CdZn5S4Te2 (space group P3m1), neutral Zn vacancy (site 5 of 5), 36-atom cell, from the pure elements
functional: r2SCAN+SOC
remark: doubtful: it includes the strain energy of another functional's geometry
energy of formation: 3.78 eV